At the r2SCAN+rVV10 level, a single Al adatom on clean GaN(10-10) (unreacted adsorbed state) (remark: this method missed its lab check) shows an atomic binding energy to the surface, referenced to the atom in vacuum (positive if bound) of 3.09 eV.

According to r2SCAN molecular dynamics, a recoiling Si atom in Si (Fd-3m) (bonded to 4 Si, 144-atom cell at 0 K, kicked along [0.77 -1 0.16], 43° from pointing at a bonded neighbour, on a line that passes 0.7 Å from the Si atom 3.8 Å ahead) has a max. PKA displacement (E_PKA = 6.91 eV) of 1.97 Å, a max. PKA displacement (E_PKA = 8.29 eV) of 2.34 Å, a max. PKA displacement (E_PKA = 9.95 eV) of 2.76 Å, a max. PKA displacement (E_PKA = 11.9 eV) of 3.21 Å, a max. PKA displacement (E_PKA = 13.1 eV) of 3.56 Å and a max. PKA displacement (E_PKA = 14.3 eV) of 5.07 Å.